First-principles data

## SrAs2P (#2), temperature: 300
DFT-r2SCAN results
remark: without scattering by electrons; metallic, and in good metals electrons carry most of the heat; the lattice part leaves out scattering by electrons, so may be too high
largest principal value of the r2SCAN BTE lattice thermal conductivity tensor at 300 K: 3.78 W/m·K
r2SCAN-BTE orientationally averaged lattice thermal conductivity at 300 K in the isotopically pure limit: 2.78 W/m·K
r2SCAN phonon thermal conductivity in the a direction at 300 K from Boltzmann transport theory: 3.73 W/m·K
lattice thermal cond. κ_latt ∥ b (T = 300 K, r2SCAN, Boltzmann eq.): 2.72 W/m·K
lattice contribution to the c-axis thermal conductivity at 300 K from Boltzmann transport theory at the r2SCAN level: 2.13 W/m·K

## CdCa3O4 (#59)
DFT-r2SCAN results
largest principal value of the r2SCAN BTE lattice thermal conductivity tensor at 300 K: 24.60 W/m·K

## Hf5K4O12 (#164)
DFT-r2SCAN results
largest principal value of the r2SCAN BTE lattice thermal conductivity tensor at 300 K: 4.47 W/m·K

## HgGeTeO6 (#149)
DFT-r2SCAN results
largest principal value of the r2SCAN BTE lattice thermal conductivity tensor at 300 K: 7.69 W/m·K
lattice thermal conductivity enhancement on isotopic purification at 300 K (r2SCAN): 1.53 %

## ZnSb4O9 (#13)
DFT-r2SCAN results
largest principal value of the r2SCAN BTE lattice thermal conductivity tensor at 300 K: 4.49 W/m·K

## PtGeTe (#198)
DFT-r2SCAN results
largest principal value of the r2SCAN BTE lattice thermal conductivity tensor at 300 K: 14.55 W/m·K

## ordered MgSe0.5S0.5 (#115)
DFT-r2SCAN results
largest principal value of the r2SCAN BTE lattice thermal conductivity tensor at 300 K: 22.08 W/m·K
lattice thermal conductivity enhancement on isotopic purification at 300 K (r2SCAN): 7.1 %

## TaNdCa2O6 (#7)
DFT-r2SCAN results
largest principal value of the r2SCAN BTE lattice thermal conductivity tensor at 300 K: 1.91 W/m·K

## ZnAlON (Pmn21), temperature: 300
DFT-r2SCAN results
largest principal value of the r2SCAN BTE lattice thermal conductivity tensor at 300 K: 43.22 W/m·K
r2SCAN-BTE orientationally averaged lattice thermal conductivity at 300 K in the isotopically pure limit: 37.65 W/m·K
proportion of heat-carrying phonon scattering due to four-phonon interactions in an r2SCAN BTE calculation at 300 K: 5.8 %
MFP below which phonons contribute 50% of κ_lat at 300 K (r²SCAN, BTE): 200.0 nm
r2SCAN phonon thermal conductivity in the a direction at 300 K from Boltzmann transport theory: 43.22 W/m·K
lattice thermal cond. κ_latt ∥ b (T = 300 K, r2SCAN, Boltzmann eq.): 26.68 W/m·K

## ordered Mg0.5Cd0.5Se (#115)
r2SCAN+rVV10 results
largest principal value of the r2SCAN BTE lattice thermal conductivity tensor at 300 K: 7.22 W/m·K

## ordered Mg0.2Cd0.8Se (#82)
r2SCAN+rVV10 results
largest principal value of the r2SCAN BTE lattice thermal conductivity tensor at 300 K: 4.53 W/m·K

## In4ZnP4S (#160)
r2SCAN+rVV10 results
largest principal value of the r2SCAN BTE lattice thermal conductivity tensor at 300 K: 12.68 W/m·K

## Sn2Mg2As3P (#5)
r2SCAN+rVV10 results
largest principal value of the r2SCAN BTE lattice thermal conductivity tensor at 300 K: 13.24 W/m·K

## NaSn (I41/acd)
DFT-r2SCAN results
largest principal value of the r2SCAN BTE lattice thermal conductivity tensor at 300 K: 0.43 W/m·K

## SnHg2SiP4 (#82)
DFT-r2SCAN results
largest principal value of the r2SCAN BTE lattice thermal conductivity tensor at 300 K: 1.95 W/m·K

## SnCdCu2Te2Se2 (#5), temperature: 300
DFT-r2SCAN results
remark: without scattering by electrons
largest principal value of the r2SCAN BTE lattice thermal conductivity tensor at 300 K: 4.32 W/m·K
r2SCAN-BTE orientationally averaged lattice thermal conductivity at 300 K in the isotopically pure limit: 4.13 W/m·K
r2SCAN phonon thermal conductivity in the a direction at 300 K from Boltzmann transport theory: 3.85 W/m·K
lattice thermal cond. κ_latt ∥ b (T = 300 K, r2SCAN, Boltzmann eq.): 4.25 W/m·K
lattice contribution to the c-axis thermal conductivity at 300 K from Boltzmann transport theory at the r2SCAN level: 4.32 W/m·K

## WCu2Se4 (#121)
r2SCAN+rVV10 results
largest principal value of the r2SCAN BTE lattice thermal conductivity tensor at 300 K: 6.25 W/m·K

## Mg2ZnTe3 (Cmc21), temperature: 300
DFT-r2SCAN results
largest principal value of the r2SCAN BTE lattice thermal conductivity tensor at 300 K: 10.84 W/m·K
r2SCAN-BTE orientationally averaged lattice thermal conductivity at 300 K in the isotopically pure limit: 10.07 W/m·K
proportion of heat-carrying phonon scattering due to four-phonon interactions in an r2SCAN BTE calculation at 300 K: 16.8 %
MFP below which phonons contribute 50% of κ_lat at 300 K (r²SCAN, BTE): 193.2 nm
r2SCAN phonon thermal conductivity in the a direction at 300 K from Boltzmann transport theory: 8.81 W/m·K
lattice thermal cond. κ_latt ∥ b (T = 300 K, r2SCAN, Boltzmann eq.): 9.61 W/m·K

## SnInLiO4 (#74)
DFT-r2SCAN results
largest principal value of the r2SCAN BTE lattice thermal conductivity tensor at 300 K: 10.83 W/m·K

## HgZn3O4 (Pmn21)
DFT-r2SCAN results
largest principal value of the r2SCAN BTE lattice thermal conductivity tensor at 300 K: 5.41 W/m·K

## ZnLuKTe3 (#63)
r2SCAN+rVV10 results
largest principal value of the r2SCAN BTE lattice thermal conductivity tensor at 300 K: 2.36 W/m·K

## Al2InP3 (#9)
r2SCAN+rVV10 results
largest principal value of the r2SCAN BTE lattice thermal conductivity tensor at 300 K: 26.85 W/m·K

## spinel CdFe2O4 (Fd-3m), temperature: 300
DFT-r2SCAN results
remark: without scattering by spins
largest principal value of the r2SCAN BTE lattice thermal conductivity tensor at 300 K: 7.25 W/m·K
r2SCAN-BTE orientationally averaged lattice thermal conductivity at 300 K in the isotopically pure limit: 7.30 W/m·K
r2SCAN phonon thermal conductivity in the a direction at 300 K from Boltzmann transport theory: 7.25 W/m·K
lattice thermal cond. κ_latt ∥ b (T = 300 K, r2SCAN, Boltzmann eq.): 7.25 W/m·K
lattice contribution to the c-axis thermal conductivity at 300 K from Boltzmann transport theory at the r2SCAN level: 7.25 W/m·K

## VZnBiO5 (#14)
DFT-r2SCAN results
largest principal value of the r2SCAN BTE lattice thermal conductivity tensor at 300 K: 1.79 W/m·K

## chalcopyrite SnCdP2 (#122)
r2SCAN+rVV10 results
largest principal value of the r2SCAN BTE lattice thermal conductivity tensor at 300 K: 16.78 W/m·K

## LaZrO2N (Pnma)
DFT-r2SCAN results
largest principal value of the r2SCAN BTE lattice thermal conductivity tensor at 300 K: 4.19 W/m·K

## cubic AlP
DFT-r2SCAN results
largest principal value of the r2SCAN BTE lattice thermal conductivity tensor at 300 K: 106.60 W/m·K

## MgGeTeO6 (#163)
DFT-r2SCAN results
largest principal value of the r2SCAN BTE lattice thermal conductivity tensor at 300 K: 14.66 W/m·K

## Cd2GeSe4 (I-42m)
r2SCAN+rVV10 results
largest principal value of the r2SCAN BTE lattice thermal conductivity tensor at 300 K: 3.55 W/m·K

## MgAg2SiTe4 (#82), temperature: 300
r2SCAN+rVV10 results
largest principal value of the r2SCAN BTE lattice thermal conductivity tensor at 300 K: 0.84 W/m·K
r2SCAN-BTE orientationally averaged lattice thermal conductivity at 300 K in the isotopically pure limit: 0.83 W/m·K
proportion of heat-carrying phonon scattering due to four-phonon interactions in an r2SCAN BTE calculation at 300 K: 26.6 %
MFP below which phonons contribute 50% of κ_lat at 300 K (r²SCAN, BTE): 27.4 nm
r2SCAN phonon thermal conductivity in the a direction at 300 K from Boltzmann transport theory: 0.84 W/m·K
lattice thermal cond. κ_latt ∥ b (T = 300 K, r2SCAN, Boltzmann eq.): 0.84 W/m·K

## La4In4O11 (P1)
DFT-r2SCAN results
largest principal value of the r2SCAN BTE lattice thermal conductivity tensor at 300 K: 2.07 W/m·K

## BeZn3Te4 (#215)
DFT-r2SCAN results
largest principal value of the r2SCAN BTE lattice thermal conductivity tensor at 300 K: 15.35 W/m·K
κL/κL,bulk for a grain size of 50 nm (r2SCAN, 300 K): 29.3 %